DFT results

Within HISS, a tungsten vacancy close to the a-HfO2/ML-WSe2 interface (3.2 Å into the monolayer WSe2 from interface 1, at a site bonded to 6 Se, Fermi level at the VBM of monolayer WSe2, against bcc W) (remark: one site in one model; the defect moves or rebonds away from this site; a hybrid's energy for a metal is a doubtful reference; not checked against measurements) is found to have a formation energy (q = +2) of 4.55 eV.

Within rev-vdW-DF2, Al(N(CH3)2)Cp adsorbed on Al-terminated NiAl(100) (remark: this method missed its lab check; an adsorbate's ring lies on the surface, and has nearly left its metal) is found to have a ΔE_form (ref. Al(s), CH4(g), NH3(g), H2(g)) of 4.38 eV.

Within rev-vdW-DF2, COH adsorbed on Al-terminated Ni2Al3(10-11) (remark: this method missed its lab check) is found to have a ΔE_form with CH4, H2O and H2 gases as the energy reference of 1.53 eV.

As_Ga near the interface of Al2O3-capped, cation-terminated In0.5Ga0.5As(001) (0.6 Å into the In0.5Ga0.5As from interface 1, the upper cation-terminated (001) face of In0.5Ga0.5As against Al2O3, at a site bonded to 2 As + 2 O, Fermi level at the VBM of In0.5Ga0.5As, against grey As and α-Ga) was studied in HISS (remark: one site in one model; a hybrid's energy for a metal is a doubtful reference; not checked against measurements), where its formation energy (q = +2) equals 0.87 eV, its formation energy (q = -1) equals 3.84 eV and its formation energy (q = -2) equals 5.76 eV.